Computed values

When a CsCl-type NiAl bicrystal with Si-for-Al substitution at its Σ5 (210)[001] symmetric tilt boundary (solute coverage 5.45 atoms/nm²) is calculated with r2SCAN + Landauer transport (remark: this method missed its lab check on pure metals' clean boundaries; may not be converged), the specific resistance added to the clean boundary's is 0.132 fΩ m², the specific resistance is 0.949 fΩ m², the mean electron reflection probability is 49.1 % and the Landauer conductance per area is 0.5174 ×10¹⁵ S/m².

We ran LAK + Landauer transport on the fcc Ir Σ3(112)[1-10] symmetric tilt GB with Mg solute (on Ir sites, solute coverage 1.38 atoms/nm²) (remark: the same calculation in r2SCAN missed its lab check on pure metals' clean boundaries; may not be converged) and found that its specific resistance added to the clean boundary's is 0.117 fΩ m², its specific resistance is 0.720 fΩ m², its mean electron reflection probability is 58.6 % and its Landauer conductance per area is 0.8130 ×10¹⁵ S/m².